When the etch step (*O)2SiCl2 + HCl(g) → (*O)SiCl3 + *OH (HCl breaking the Si-O back bond) on SiO2(0001) (α-quartz, 9.7 geminal SiOH/nm²) (simulation cell of 1.44 nm²) is calculated with HSE06-D3(BJ)//r2SCAN+rVV10 (remark: not checked against measurements), the adsorption energy ΔE_ads of the unreacted species (more negative = more strongly bound) is -0.27 eV, the reaction energy ΔE_r (product relative to isolated reactants) is 0.90 eV and the ΔE_r for the best of the sites examined (separated reactants to product) is 0.22 eV.
When the hydrogen interstitial (H_{i}) in Ta4N5 (I4/m) (in equilibrium with H2 at 1 bar, compound phases excluded) is calculated with r2SCAN+rVV10 on rescaled r2SCAN geometries (remark: not checked against measurements), the log10 of the hydrogen solubility (atoms per host atom) at 100 °C is -21.2, the log10 of the hydrogen solubility (atoms per host atom) at 400 °C is -13.4 and the log10 of the hydrogen solubility (atoms per host atom) at 800 °C is -9.8.
We ran r²SCAN on an O atom (bonded to 4 Ga; to 3 Ga without the defect; 2.88 Å from the defect) at an O vacancy holding two H (charge +2; as one H on metal and a hydroxyl; the missing O was bonded to 3 Ga; nearest metals Ga at 1.8 Å, Ga at 1.8 Å, Ga at 2.3 Å, Ga at 2.9 Å and Ga at 3.3 Å) in amorphous Ga2O3 (a-Ga2O3) (remark: such values missed their lab check; a learned potential made the glass) and found that its NQCC C_Q for ¹⁷O is -3.31 MHz and its quadrupole asymmetry parameter η is 0.53.
When the reaction O-H* + Si2Cl6 → O-Si(SiCl3)Cl2* + HCl (first ligand exchange; SiCl3 = trichlorosilyl) on hydroxylated m-ZrO2(-111) slab carrying 2.3 terminal OH, 2.3 bridging OH and 2.3 H2O per square nanometre (in-plane supercell area of 1.33 nm²) is calculated with HSE06-D3(BJ)//r2SCAN+rVV10 (remark: r2SCAN+rVV10 missed its lab check on barriers; a higher saddle may lie on the way; other bonds change too; the saddle covers only a later part of the step; the saddle covers only part of the step), the back-reaction barrier from the surface-bound products is 0.07 eV.
When Mn on Ti's site in rutile TiO2 (P42/mnm) (net spin 4 μB at charge -1 and 5 μB at charge -2) is calculated with r²SCAN (remark: depends on the cell's size; the host also self-traps holes; such values missed their lab check), the spectral width of the emission at T = 0 K (h⁺ capture, initial q = -2) is 0.54 eV.
We ran ωB97M-V//ωB97X-D3(BJ) on the gas-phase dissociative ionization e⁻ + WCl5(NMe3) → WCl5⁺ + NMe3 + 2 e⁻ (remark: not checked against measurements; far from the other functionals) and found that its thermodynamic threshold energy at 0 K is 9.93 eV.
When the reaction Rh(MeCp)(chd)* → Rh(cyclo[CH2CHCHCHCHCH])(MeCp)* + H* on Rh(211) precovered with 7.3 CO per nm² (1.78 nm² cell, chd: 1,3-cyclohexadiene) is calculated with harmonic transition-state theory on r2SCAN+rVV10//rev-vdW-DF2 (remark: the same calculation in rev-vdW-DF2 missed its lab check on clean surfaces' barriers; the barrier may be too low, as DFT didn't follow the whole path; the slab's lower magnetic state isn't used; may be too fast, as any rise to the separated fragments isn't counted), the lg(k_fwd/s⁻¹) at 200 °C is 7.3, the lg(k_fwd/s⁻¹) at 300 °C is 8.5, the lg(k_fwd/s⁻¹) at 400 °C is 9.3 and the log₁₀ of the reaction probability per gas-surface collision at 300 °C, without blocking by the layer is 0.0.
We ran PBE0-D3(BJ)//ωB97X-D3(BJ) on the gas-phase dissociative ionization e⁻ + VH(vinyl)3 → VH(vinyl)2⁺ (rearranged) + C2H3 + 2 e⁻ (remark: not checked against measurements) and found that its thermodynamic threshold energy at 0 K is 7.72 eV.
When the reaction Al(CH3)2* → AlCH3* + CH3* (decomposition of an adsorbed fragment; the group's CH3 moves to a surface Ga atom that is bonded to its site, and its Al atom bonds to a surface P atom that is two bonds from its site) at two bonded surface atoms (Ga-CH3 and P-Al(CH3)2) on otherwise adsorbate-free GaP(110) (in-plane supercell area of 1.25 nm²) is calculated with r2SCAN+rVV10 (remark: the surface rearranged as it relaxed), the zero-point correction to the activation barrier (from the start of the path) is 0.00 eV.
When a Si-O• centre near the interface of SiO2 on Si(111), model 2 (0.7 Å into the amorphous SiO2 from interface 2, total charge 0, reaction: O-H → bare O + H in a nearby bond) is calculated with HSE06 + transition-state theory with a kT/h prefactor (remark: one path at one site in one model; not checked against measurements), the log10 of the zero-point-energy-corrected forward reaction frequency in Hz (s⁻¹) at 125 °C is -22.0, the log10 of the zero-point-energy-corrected forward reaction frequency in Hz (s⁻¹) at 400 °C is -7.5, the log10 of the backward rate constant in s⁻¹, including ZPE correction, at 125 °C is 4.2 and the log10 of the backward rate constant in s⁻¹, including ZPE correction, at 400 °C is 8.0.
When substitutional vanadium on the titanium site in tetragonal SrTiO3 (charge -1, spin 1, about C1 symmetry, nucleus: Ti with 6 O at 1.84 to 2.04 Å, 3.85 Å from the atom with the most spin) is calculated with HSE06 (remark: not checked against measurements; some of the distortion may be the host's own), the quadrupole coupling constant eQV_zz/h for titanium-47 is -11.4 MHz and the η is 0.26.
When a Hf atom (bonded to 6 O at 2.04 to 2.21 Å; 4.6 Å from the defect's centre; 0.1 Å into the amorphous InGa3Zn2O8 from the interface) at an O vacancy with added N (charge +5; 0.3 Å into the amorphous InGa3Zn2O8 from the interface) in a stack of HfO2 on InGa3Zn2O8 (both amorphous) is calculated with HSE06 ΔSCF (remark: atoms' shifts narrowly missed their lab check; one small model of the interface; includes a wider rearrangement of the stack; atoms move off their sites; the frozen core made Hf's shifts 21% too large in test molecules), the Hf 4f BE shift vs. the same atom without the defect is 1.18 eV.
We ran rev-vdW-DF2 on Ta((CH3)3CN)(N(CH3)2) adsorbed on Al-terminated Al3Ta(110) precovered with 17.2 Al per nm² (in-plane cell area 1.4 nm²) (remark: the surface itself rearranges) and found that its d_min(Ta–Al), adsorbate Ta to surface Al is 2.67 angstrom, its d_min(N–Al), adsorbate N to surface Al is 1.95 angstrom, its longest carbon-carbon bond length in the adsorbate is 1.54 angstrom, its longest Ta–N bond in the adsorbed species is 2.15 angstrom and its longest C–N bond in the adsorbed species is 1.52 angstrom.
We ran HSE06 on a defect pair of substitutional scandium on the silicon site and substitutional gallium on the silicon site (Sc_{Si}–Ga_{Si}) in 4H-SiC (P6_3mc) (4H polytype, charge -1, spin 1/2, on the hexagonal site of Si and the quasi-cubic site of Si, about Cs symmetry, nucleus: Sc with 4 C at 2.10 to 2.17 Å, part of the defect, 2.12 Å from the atom with the most spin) (remark: transition-metal guests' couplings missed their lab check) and found that its ⁴⁵Sc principal hyperfine coupling constant (smallest in magnitude) is 12.9 MHz, its intermediate-magnitude principal value of the ⁴⁵Sc hyperfine tensor is 18.8 MHz, its ⁴⁵Sc A-tensor principal component of largest magnitude is 115 MHz and its core-polarisation contribution to A_iso(⁴⁵Sc) is -16.1 MHz.
We ran r2SCAN+rVV10//rev-vdW-DF2 on dissociation of adsorbed CH2NH into CHNH* and H* on Al-terminated ZrAl3(110) (D0₂₃ structure) (remark: the same calculation in rev-vdW-DF2 missed its lab check) and found that its energy barrier for the surface reaction from the adsorbed initial state is 0.80 eV and its TS energy vs. gas-phase reactant is -1.12 eV.
We ran HSE06-D3(BJ) on r2SCAN+rVV10 geometries on parallel-stacked CdI2-type ZnBr2-on-SnSe2 bilayer, AbC AbC (stacking order: bottom → top, anions: uppercase, in-plane lattices: strained to match) (remark: not checked against measurements) and found that its electrostatic potential offset between vacuum plateaus (top minus bottom) is 80.3 mV.
We ran r2SCAN molecular dynamics on one impact of a neutral 15 eV Ar atom on initially bare W(110), after adding 14.2 O per nm² (incident along the normal, aimed at a point 0.1 Å from the middle of the widest gap between the top atoms, on a line that passes 1.47 Å from O 1.2 Å above the top and 1.59 Å from O 1.2 Å above the top, slab at 0 K, depths below the host's highest atom, negative above it) (remark: one trajectory, not a mean) and found that its distance between the projectile and the closest atom at time 1.3 fs is 3.33 angstrom, its distance between the projectile and the closest atom at time 8.9 fs is 2.77 angstrom, its distance between the projectile and the closest atom at time 16.6 fs is 2.27 angstrom, its distance between the projectile and the closest atom at time 26.3 fs is 1.96 angstrom, its distance between the projectile and the closest atom at time 45.3 fs is 2.05 angstrom and its distance between the projectile and the closest atom at time 47.5 fs is 2.03 angstrom.
When an ordered monolayer of the thiol C2H6S (R-SH → RS* + ½ H2, R = ethyl) on bare (110) surface of RuAl (packing density 5.32 molecules/nm², 2 per supercell) is calculated with rev-vdW-DF2 (remark: r2SCAN+rVV10's magnetism here may be an artefact), the mean count of surface attachment bonds is 2 per molecule and the average length of the bonds between the molecule's sulfur and surface ruthenium is 2.34 angstrom.
We ran ωB97M-V//ωB97X-D3(BJ) on the gas-phase reaction Hf(MeCp)2(CH3)2 + Si(OH)(CH3)(OSiH3)2 → Hf(OSi(CH3)(OSiH3)2)(MeCp)2(CH3) + CH4 (second reactant: a molecular model of a silanol beside a methyl; surface modeled: a low-k organosilicate) and found that its Eckart tunneling coefficient of the highest-lying transition state at 100 °C is 1, its Eckart tunneling coefficient of the highest-lying transition state at 200 °C is 1, its Eckart tunneling coefficient of the highest-lying transition state at 300 °C is 1 and its Eckart tunneling coefficient of the highest-lying transition state at 400 °C is 1.
When a single F adatom on clean InP(110) is calculated with r2SCAN+rVV10, the adatom–In bond length (shortest) at the lowest-barrier diffusion transition state is 2.24 angstrom, the elevation above the unadsorbed surface's outermost atom at the activated state of the easiest hop is 0.32 angstrom, the Bader partial charge at the lowest-barrier hop's transition state is -0.79 e and the absolute Hirshfeld spin moment of the adatom at the saddle point of the easiest hop is 0.00 Bohr magnetons.
We ran PBEsol ΔSCF on HSE06 geometries on a Zn atom (bonded to 1 H at 1.84 Å and 4 O at 2.01 to 2.18 Å; bonded to the added H; 0.2 Å into the amorphous InGaZn4O7 from the interface) at an O vacancy with added 2 H (charge +2; 1.4 Å into the amorphous InGaZn4O7 from the interface) in a stack of amorphous HfO2 on amorphous InGaZn4O7 (remark: atoms' shifts narrowly missed their lab check; one small model of the interface; includes a wider rearrangement of the stack; atoms move off their sites) and found that its Zn 2p BE shift vs. the same atom without the defect is 0.10 eV, its Zn 2p initial-state shift referenced to the same atom without the defect is 0.22 eV and its final-state (screening) contribution to the Zn 2p binding energy shift relative to the same atom in the defect-free structure is -0.12 eV.
When V_O defect in the interface region of GeO2 on Ge(001) (0.4 Å deep in the a-GeO2 layer measured from interface 1, bonded to 2 Ge) is calculated with TASK (remark: one site in one model; one charge is only metastable; not converged with the cell's size; the same calculation in HSE06 missed its lab check), the Fermi energy relative to the Ge VBM at which charge states +2 and +1 are equally stable is -0.45 eV and the Fermi energy relative to the Ge VBM at which charge states +2 and 0 are equally stable is -0.55 eV.
When the reaction N-H* + SiHMe3 → N-SiMe3* + H2 (first ligand exchange) on β-Si3N4(0001) terminated with 6.0 NH2 and 6.0 NH groups per nm² (in-plane supercell area of 1.50 nm²) is calculated with transition-state theory on RPBE//r2SCAN+rVV10 (remark: r2SCAN+rVV10 missed its lab check on barriers), the log10 of the reaction rate per free site (s⁻¹) from the gas phase at 1 Torr and 100 °C is -32.6, the log10 of the reaction rate per free site (s⁻¹) from the gas phase at 1 Torr and 200 °C is -25.7, the log10 of the reaction rate per free site (s⁻¹) from the gas phase at 1 Torr and 300 °C is -21.1 and the log10 of the reaction rate per free site (s⁻¹) from the gas phase at 1 Torr and 400 °C is -17.9.
When Zn on Ga's site next to interstitial H in zinc-blende GaSb (F-43m) (charge 0, C3v symmetry, atom: the defect's H, with 1 Sb and 1 Zn as neighbours) is calculated with r²SCAN, the ω_E (stiffest axis, all other atoms clamped) is 1906 cm⁻¹, the ν̃_E (intermediate-stiffness axis, all other atoms fixed) is 284 cm⁻¹ and the Einstein wavenumber along the softest principal axis (all other atoms fixed) is 282 cm⁻¹.